First-principles data

Formula  Space group  expt.  Method  Crystal density [g/cc]  Decomposition energy (negative if stable) [meV atom⁻¹]  E_coh per atom [eV per atom]
CoSbSe  Pmn21  CoSbSe (marcasite type, Pnnm): density = 7.68 g/cm³ (298 K, X-ray density)  r²SCAN  7.74  -46  3.57